Calculated properties

the gas-phase dissociative ionization e⁻ + Si(NH2)3 → Si(NH2)2⁺ + NH2 + 2 e⁻
functional: PBE0-D3(BJ)//ωB97X-D3(BJ)
remark: not checked against measurements
thermochemical onset at 0 K: 10.56 eV

reactant complex of the gas-phase reaction Mo(MeCp)(CO)(NO) + Si(OH)(NH2)3 → MoH(OSi(NH2)3)(MeCp)(CO)(NO), singlet; second reactant: a molecular model of a silanol on nitride; surface modeled: silicon nitride
functional: ωB97X-D3(BJ)
S − S(separated reactants) at 298 K and 1 bar: -204.1 J/(mol K)
molybdenum–nitrogen interatomic distance for the additional bond joining the reactants: 2.24 Å
MBO of the extra Mo–N bond between the two reactants: 0.44
sum of Hirshfeld atomic charges Σq over the fragment from reactant 1: -0.15 e

the gas-phase dissociation PCl2(OSiMe3)⁺ → PCl2 + OSiMe3⁺ (rearranged)
functional: ωB97M-V//ωB97X-D3(BJ)
remark: not checked against measurements
0 K dissociation energy: 1.53 eV

4H-SiC, Mg dopant on a C site, Mg_C(k) center in the 4H lattice, relaxed off-site configuration, q = +2, spin state 2S = 2
functional: HSE06 (partly with r2SCAN force constants) + T-matrix
remark: not checked against measurements; the defect's scattering is probably a little low; a weak resonance can come from the cell's size; leaves out scattering by the defect's spin or reorientation; from a small supercell, whose images affect the defect strongly
phonon-scattering resonance frequency f_res: 3.4 THz

isolated neutral In–Ir atom pair, energies in the center-of-mass system, collision at zero impact parameter, lowest state found
functional: scalar-relativistic PBE0
remark: not checked against measurements
distance of closest approach at 300 eV: 0.994 Å
distance of closest approach at 1000 eV: 0.748 Å
distance of closest approach at 3000 eV: 0.551 Å

AlCl4(ads) → AlCl3(ads) + Cl(ads) on IrAl(110) with mixed Al/Ir termination
functional: r2SCAN+rVV10//rev-vdW-DF2
remark: the same calculation in rev-vdW-DF2 missed its lab check; an earlier saddle may be higher
activation energy from the adsorbed reactant: 0.23 eV

reaction H2O* + Cl* → HCl* + OH* on Mo/Si-terminated tetragonal MoSi2(110)
functional: RPBE//rev-vdW-DF2
activation barrier with respect to the separately adsorbed reactants: 1.03 eV

isolated neutral Ar–Cr atom pair, lowest electronic state found, unrestricted calculation
functional: scalar-relativistic r2SCAN
difference between the numbers of majority- and minority-spin electrons at 0.2 Å: 0.00
difference between the numbers of majority- and minority-spin electrons at 0.25 Å: 2
difference between the numbers of majority- and minority-spin electrons at 0.3 Å: 2
difference between the numbers of majority- and minority-spin electrons at 0.35 Å: 2
difference between the numbers of majority- and minority-spin electrons at 0.4 Å: 0.00
difference between the numbers of majority- and minority-spin electrons at 0.45 Å: 0.00

a free-standing (100) film of 6 cation layers cut from monoclinic (P21/c) HfO2, with 1 × (O replaced by 2 Cl) on each face per 27 Å² cell
functional: one-shot HSE06 on r2SCAN+rVV10 orbitals and geometries
remark: not checked against measurements; the k-mesh can miss a band edge
mean ionization potential (IP) of the top and bottom surfaces: 8.87 eV
electron affinity referenced to the mean vacuum level of the two surfaces: 3.50 eV
calculated band gap (counting any surface states): 5.37 eV

B substituting for one Nb atom in the first layer of the Nb(110) surface, B does not stay on-site when relaxed
functional: rev-vdW-DF2
height of the boron atom over the uppermost atoms of the pristine surface: -0.56 Å
off-centre displacement of the boron atom: 0.91 Å
nearest-neighbor B–Nb distance: 2.36 Å
net Bader charge of B: -1.14 e
largest atomic displacement in the host lattice: 0.14 Å

gaseous ZrCl3(NH2), name: amidotrichlorozirconium
functional: ωB97M-V without VV10//ωB97X-D3(BJ)
remark: not checked against measurements
static isotropic electronic polarizability α_iso: 13.7 Å³

gas-phase dissociative ionization e⁻ + Mo(NtBu)(OH)2 → Mo(NtBu)(OH) + OH⁺ + 2 e⁻
functional: ωB97M-V//ωB97X-D3(BJ)
remark: not checked against measurements; a ground state's spin is unsure
thermochemical onset at 0 K: 17.24 eV